Computed values

| crystal | symmetry | system | theory | remark | result | experiment |
|---|---|---|---|---|---|---|
| CuFeV₂O₇ | C2, monoclinic | +1.6% biaxial strain in the (010) plane | DFT-PBEsol | - | largest single-site spin moment (m_max) 3.789 Bohr magnetons; energy relative to the unstrained structure 2.097 meV/atom; average in-plane stress (tensile positive) 2.098 GPa | - |
| BaBe₂V₂O₈ | P-3m1, trigonal | - | PBE+U | - | largest single-site spin moment (m_max) 0.000 Bohr magnetons | - |
| Pb₂ZrRuO₆ | R3m, rhombohedral | - | DFT-PBE | doubtful | largest single-site spin moment (m_max) 1.389 Bohr magnetons | - |
| cubic SrRuO₃ | Pm-3m, cubic | - | DFT-PBE | not the ground state; doubtful | largest single-site spin moment (m_max) 1.174 Bohr magnetons | SrRuO3 (perovskite, Pnma): ordered moment = 1.4 μB (for Ru, neutron diffraction) |